Calculated properties

PET-MAD-S 1.6 (machine-learned potential) predicts that orthorhombic Ir3RuSi2 [Pmc21] has a shear modulus (Hill average) of 101.2 GPa, a Young's modulus (Hill average) of 267.9 GPa and a Poisson's ratio (Hill average) of 0.324.

HISS predicts that tetragonal GaPd2Y3 [P4/mmm] has a volume of 22.1 Å³/atom.

PBEsol predicts that monoclinic IrVO5 [C2/c] has a density of states within about 0.4 eV of the Fermi level of 0.476 states/eV per atom.

r2SCAN predicts that the point defect P_Te in monoclinic RuSeTe [P21/c] (substituted fraction x = 1/8) has a substitution energy of 0.52 eV.

PBEsol gives PbSn3TeSe3 [Amm2] an energy of mixing from PbSn3Te4 and PbSn3Se4 in the Cmmm structure of 14.28 meV/atom, a Poisson's ratio (Hill average) of 0.257, a longitudinal speed of sound in a polycrystal of 3.373 km/s, a transverse speed of sound in a polycrystal of 1.928 km/s and an elastic Debye temperature of 209.6 K.

BEEF-vdW predicts that tetragonal AlCuPt2 [P4/mmm] has a volume of 14.3 Å³/atom.

r2SCAN gives Au substituting for Pt (next to 6 Co, 4 Pd and 2 Pt) in Co5Pt2Pd [Pmm2] (1 in 8) a density of states within about 0.4 eV of the Fermi level of 0.818 states/eV per atom, a spin polarisation near the Fermi level of -64.31 %, a net spin moment of the cell of 43.25 μB and a largest spin moment on one atom of 2.127 μB.

PBEsol gives Pt4GaSn [P4/mmm] a density of states within about 0.4 eV of the Fermi level of 0.343 states/eV per atom.